First-principles data

Task: estimate the ωB97M-V//ωB97X-D3(BJ) result for the gas-phase dissociative ionization e⁻ + nBuSH → CH2CH2SH⁺ (rearranged) + C2H5 + 2 e⁻ (parent molecule: 1-butanethiol) (remark: not checked against measurements).
Answer: thermochemical threshold at 0 K 10.33 eV

Q: What does r²SCAN-D4/SMD//B3LYP-D4 give for Si-H bond oxidation by H₂O₂ in water (SiGe cluster model Si(GeH₃)(SiH₃)₂-H) (3 further explicit waters, etchant at 1 mol/L, one-step oxidation) (remark: this method missed its lab check)?
A: The free energy of the pre-reaction complex with respect to the isolated reactants at 25 °C is 30.8 kJ/mol, the ΔG‡ vs separated reactants (Si–O and H–O formation, Si–H and O–O cleavage, transfer of 4 H, 25 °C) is 100.0 kJ/mol and the G(product complex) − G(separated reactants) at 25 °C is -378.7 kJ/mol.

Q: What does PBEsol ΔSCF on r²SCAN+rVV10 geometries give for an O atom (in CHNO; bonded to C; accepting 2 H bonds from O) of reacted HNCO (turned into CH2NO2 (with OH from the slab, on Si)) on OH-terminated α-cristobalite SiO₂(101) bearing 4.9 single Si–OH groups per square nanometer (coverage 0.61 per nm²) (remark: not checked against measurements; other products may be lower)?
A: The EB(O 1s) − EB(O 1s, O bonded to C in HNCO gas) is -2.45 eV.

Task: estimate the rev-vdW-DF2 result for HI* dissociation to H* and I* on the Ni/Si-terminated NiSi(111) surface (remark: this method missed its lab check; the saddle is mainly another motion than the bond's breaking).
Answer: ETS − EIS, with the adsorbed reactant as initial state 0.06 eV and TS energy vs. gas-phase reactant -0.34 eV

Q: What does RPBE ΔSCF on r²SCAN+rVV10 geometries give for an F atom (bonded to Ta of the surface; one of 2 alike) of reacted F2 (split into 2 × F (on Ta)) on clean c-TaN(100) with a distorted structure (coverage 0.65 per nm²) (remark: not checked against measurements; the thin slab distorts; the surface is metastable, as it has a lower form; the slab is probably too thin, so it may be 0.4 eV off; other products may be lower)?
A: The F 1s binding energy shift relative to F bonded to F in gas-phase F₂, after adding the work function of the adsorbate-free surface is -9.31 eV.

Q: What does PBEsol ΔSCF on r²SCAN+rVV10 geometries give for a C atom (in C14H17Ru; bonded to 3 C and Ru) of reacted Ru(EtCp)2 (split into C14H17Ru (on Ir) and H (on Ir)) on clean Ir(111) (coverage 0.98 per nm²) (remark: its lab check passed, but had no case like this; other products may be lower)?
A: The C 1s core-level binding energy (CLBE, Fermi-level reference, aligned to one measured peak) is 284.85 eV.

Task: estimate the scalar-relativistic Hartree-Fock result for the K–Lu pair (neutral atoms, isolated) (lowest electronic state found, relative to the separate atoms) (remark: not checked against measurements).
Answer: interatomic potential at 0.7 Å 578.4 eV, interatomic potential at 0.8 Å 356.5 eV, interatomic potential at 0.9 Å 226.0 eV, interatomic potential at 1 Å 148.2 eV, interatomic potential at 1.1 Å 101.1 eV and interatomic potential at 1.2 Å 70.31 eV

Task: estimate the ωB97M-V//PBE0-D3(BJ) result for the gas-phase reaction W(NtBu)2(OMe)2 → W(NtBu)2(OMe) + OMe (remark: not checked against measurements).
Answer: bond dissociation enthalpy at 298 K 408.8 kJ/mol, ΔG_rxn at 298 K and 1 bar 353 kJ/mol, ΔG_rxn at 500 K and 1 bar 312 kJ/mol and ΔG_rxn at 700 K and 1 bar 272 kJ/mol

Q: What does LC-ωPBE-D3(BJ)/SMD//B3LYP-D4 with no outer waters give for the reduction half-reaction [VOF(OH)(H₂O)₃]⁺ + H⁺ + e⁻ ⇌ [VOF(H₂O)₄]⁺ in aqueous solution (remark: the same calculation in ωB97M-V/SMD missed its lab check; the method's mean absolute error on like measurements is 0.44 V)?
A: The standard redox potential (vs. SHE) is 1.47 V.

Task: estimate the RPBE ΔSCF on r²SCAN+rVV10 geometries result for a surface Ru atom (bonded to 6 Al and 4 Ru, and to O of the adsorbate; level with the adsorbate-free surface's top heavy atom) beside intact adsorbed HCOOH on bare (110) face of RuAl (coverage 1.00 per nm²) (remark: its lab check passed, but had no case like this; its calibration, in a metal, may not carry over; at best metastable, as a reacted form is lower).
Answer: Ru 3d5/2 core-level binding energy (CLBE, Fermi-level reference, aligned to one measured peak) 278.69 eV

Q: What does DFT (r2SCAN) give for an In atom (bonded to 5 O; to 6 O without the defect; 3.89 Å from the defect) at interstitial H (charge -1; as a hydroxyl; nearest metals Ga at 2.4 Å, In at 2.6 Å, In at 2.7 Å, Ga at 2.8 Å and Ga at 2.9 Å) in amorphous indium-gallium oxide (1:1 In:Ga) (remark: such values missed their lab check, which had only other elements; a learned potential made the glass; the structure isn't a minimum in HSE06; metals trap two of the electrons, and in HSE06 such forms are almost never as stable as charge +1; includes a lasting rearrangement of the glass)?
A: The ¹¹⁵In nuclear quadrupole coupling constant (C_Q) is -112 MHz and the EFG tensor asymmetry is 0.33.

Q: What does DD-RSH-CAM give for aluminum on the tellurium site (Al_Te) in alpha-TeO₂ (remark: this charge state isn't settled)?
A: The nearest-neighbour distance dNN of Al (neighbour: O), charge -1 is 1.73 Å, the displacement of Al from the lattice site in charge state -1 is 0.47 Å, the nearest-neighbour distance dNN of Al (neighbour: O), charge -3 is 1.75 Å and the displacement of Al from the lattice site in charge state -3 is 0.31 Å.

Q: What does rev-vdW-DF2 give for the elementary step COOH* + * → CO₂* + H* on Ru(101̄1)?
A: The O-H bond length in the transition state (breaking bond) is 1.40 Å, the absolute value of the transition-state imaginary frequency, frozen slab is 1248 cm⁻¹, the q_Bader(ads) at the TS is -0.69 e and the zero-point energy correction to the forward activation energy is -0.20 eV.

Task: estimate the B2GP-PLYP-D3(BJ)//ωB97X-D3(BJ) result for the gas-phase dissociative electron attachment e⁻ + InCl2(OtBu) → InCl(OtBu) + Cl⁻ (remark: not checked against measurements).
Answer: thermochemical threshold at 0 K 0.16 eV

Task: estimate the r²SCAN on r²SCAN+rVV10 geometries result for a free-standing (001) film of 6 cation layers cut from polar orthorhombic (Pca21) HfO2 (polar axis c, 1×2 cell, with 1 × (OH⁻ added on the positive face and H⁺ added on the negative face) per 52 Å² cell) (remark: not checked against measurements).
Answer: polymorph energy of the bulk from which the slab was cut, measured from the monoclinic (P21/c) bulk 61.7 meV per cation

Q: What does DFT (r2SCAN) give for an O atom (bonded to 1 In and 2 Ga; 2.66 Å from the defect) at interstitial H (charge -1; as H on metal; nearest metals Ga at 1.6 Å, Ga at 1.7 Å, Ga at 2.9 Å, Ga at 3.1 Å and Ga at 3.2 Å) in a-In–Ga–Zn–O with cation ratio In:Ga:Zn = 1:4:1 (remark: such values missed their lab check; a learned potential made the glass; usually not the lowest form at this charge)?
A: The electric quadrupole coupling constant C_Q of the O-17 nucleus is 5.24 MHz and the EFG tensor asymmetry is 0.27.

Task: estimate the DFT (r2SCAN) result for H_i near the Si₃N₄/Al₀.₂₅Ga₀.₇₅N interfaces (polar faces of Al₀.₂₅Ga₀.₇₅N) (1.2 Å into the Al0.25Ga0.75N from interface 1, the metal face, (0001), of Al0.25Ga0.75N against Si3N4, bonded to 1 N at charge +1, bonded to 2 Al + 1 Ga at charge -1) (remark: one site in one model; the H stays a proton, with its electrons on the stack's own atoms; its depth differs with its charge; the same calculation in HSE06 missed its lab check).
Answer: disproportionation energy U_eff for 2 D^q → D^(q+1) + D^(q−1), q = 0 -1.24 eV

Task: estimate the r²SCAN+rVV10 on r²SCAN geometries result for molybdenum interstitial in amorphous GeSe₂ (charge +3, Fermi level at mid-gap, mean over cells' lowest sites) (remark: not checked against measurements; a learned potential made the glass; the guest binds to a flaw of the glass in some cells; the glass settled further in some cells; charge or spin leaves the guest in some cells).
Answer: incorporation energy with respect to bulk Mo 2.16 eV and insertion energy relative to an isolated Mo atom -3.83 eV

Q: What does scalar-relativistic r²SCAN give for the V–Sr pair (neutral atoms, isolated) (lowest electronic state found, relative to the separate atoms) (remark: not checked against measurements)?
A: The interatomic potential at 0.6 Å is 854.8 eV, the interatomic potential at 0.7 Å is 514.9 eV and the interatomic potential at 0.8 Å is 314.5 eV.

Q: What does r²SCAN-D4//PBE0-D3(BJ) give for the gas-phase reaction Ru(CO)3(tBu-dad) → Ru(CO)3 + tBu-dad (tBu-dad: 1,4-di-tert-butyl-1,4-diazabutadiene) (remark: not checked against measurements; the program warned about an electronic state)?
A: The bond dissociation enthalpy at 298 K is 286.4 kJ/mol.

Q: What does CCSD(T)//ωB97X-D3(BJ) give for the reaction BCl₂(OH)(g) + e⁻ → BCl(OH)⁻(g, weakly bound fragment complex) + Cl(g) (remark: not checked against measurements)?
A: The thermochemical threshold at 0 K is 3.08 eV.

Task: estimate the r²SCAN+rVV10//PBE0-D3(BJ) result for the gas-phase reaction Al(dmap)I2 → AlI2 + dmap (dmap: 1-dimethylamino-2-propoxide) (remark: not checked against measurements).
Answer: reaction enthalpy at 298 K 532.6 kJ/mol

Q: What does rev-vdW-DF2//r²SCAN+rVV10 give for the etch step (*Si)2SiBr2 + HBr(g) → (*Si)SiBr3 + *SiH (HBr breaking the Si-Si back bond; once the site has reacted with 1 HBr) on Si(100)(2×1) with two H atoms per dimer (one on each Si) (1.18 nm² cell) (remark: r2SCAN+rVV10 missed its lab check on barriers)?
A: The activation energy Ea with respect to the adsorbed reactant state is 1.22 eV, the TS energy relative to isolated reactants is 1.02 eV and the reverse activation energy is 1.56 eV.

Task: estimate the scalar-relativistic ωB97M-V result for the Na–Ni pair (neutral atoms, isolated) (lowest electronic state found, relative to the separate atoms) (remark: not checked against measurements).
Answer: interatomic potential at 1 Å 47.60 eV, interatomic potential at 1.1 Å 28.90 eV, interatomic potential at 1.2 Å 17.75 eV, interatomic potential at 1.3 Å 11.08 eV, interatomic potential at 1.4 Å 7.021 eV and interatomic potential at 1.5 Å 4.465 eV

Task: estimate the LDA on r²SCAN+rVV10 geometries result for Ta in place of Hf paired with N in place of O at the 180° domain wall on (010) in polar orthorhombic (Pca21) HfO2 (with the tetragonal pattern kept and the polar layers in register, charge 0, defect at (0, 0, 0) and (0.25, -0.25, 0.25) of the non-polar parent's cell, 3-fold O site, one defect per 53 Å² of wall, wall moving with oxygen staying in its cation tetrahedron) (remark: not checked against measurements).
Answer: Ea for domain-wall motion past the defect (overall, easy direction) 0.299 eV, maximum cumulative energy rise as the domain wall passes the defect, harder direction 0.773 eV and pristine-wall migration barrier for the same area of wall 0.191 eV

Task: estimate the ωB97X-D3(BJ) result for gaseous SnMeI2⁺ (singlet, cation of: diiodo(methyl)tin).
Answer: Sn Hirshfeld charge 0.64 e, Hirshfeld charge on the CH₃ ligand 0.10 e and partial charge per I atom (Hirshfeld) 0.13 e

Task: estimate the B2GP-PLYP-D3(BJ)//ωB97X-D3(BJ) result for the gas-phase dissociative ionization e⁻ + GaEt3 → GaEt2 + C2H5⁺ + 2 e⁻ (remark: not checked against measurements).
Answer: thermochemical threshold at 0 K 11.05 eV

Task: estimate the HSE06 band edges on the r²SCAN+rVV10 line-up result for a shorted MFM stack of CoAl(110)/o-ZrO₂(001) (Pca21)/CoAl(110) (8 cation planes thick, CsCl-type CoAl strained to fit the film, abrupt single-domain model, polarization counted from cubic fluorite) (remark: this method missed its lab check; the electrode is strained by up to 6.5%; sensitive to spin).
Answer: conduction-band offset from the electrode Fermi level (P away from the interface) 1.65 eV, n-type Schottky barrier with polarisation pointing towards the interface 2.43 eV, Schottky barrier for holes ΦBp (P away from the contact) 3.91 eV and p-type Schottky barrier with polarisation pointing towards the interface 3.12 eV

Task: estimate the optB88-vdW//r²SCAN+rVV10 result for dicarbonyl(cyclopentadienyl)(ethyl)ruthenium adsorbed on a full inhibitor layer of acetylacetone (enol) (bound by Hacac + NH2* → C5H7O2* + NH3; 3.4 per nm²) on amorphous Si₃N₄ surface with 4.3 NH₂ nm⁻² and 4.3 NH nm⁻² (1.16 nm² cell) (remark: not checked against measurements; one patch of a glass that a learned potential made; the slab has a lower form).
Answer: adsorption energy for molecular (undissociated) adsorption, negative if favorable -0.83 eV

Task: estimate the r²SCAN ΔSCF on r²SCAN+rVV10 geometries result for an O atom (in C4O4W; bonded to C, and to 2 Mo of the surface) of the adsorbed product of the step W(CO)5* → W(CO)4* + CO* (earlier: W(CO)6 dissociates at its bond to CO) on clean Mo(110) (coverage 0.89 per nm²) (remark: its lab check passed, but had no case like this; the product may have lower forms).
Answer: O 1s core-level binding energy (CLBE, Fermi-level reference, aligned to one measured peak) 531.23 eV

Q: What does r²SCAN ΔSCF on r²SCAN+rVV10 geometries give for a surface Mg atom (bonded to 5 O, and to F of the adsorbate; level with the adsorbate-free surface's top heavy atom) beside reacted F2 (split into 2 × F (on Mg)) on bare (100) face of MgO (coverage 0.71 per nm²) (remark: its lab check passed, but had no case like this; its calibration, in a metal, may not carry over; other products may be lower)?
A: The EB(Mg 2p3/2) (adsorbate-free surface E_vac = 0, calibrated to one experimental line) is 54.21 eV.

Task: estimate the optB88-vdW//rev-vdW-DF2 result for the decomposition of Ta(N(CH₃)₂)3* to Ta(N(CH₃)₂)2* and N(CH₃)₂* on the aluminum-terminated (110) surface of Al₃Ta (remark: the same calculation in rev-vdW-DF2 missed its lab check).
Answer: ETS − EIS, with the adsorbed reactant as initial state 1.01 eV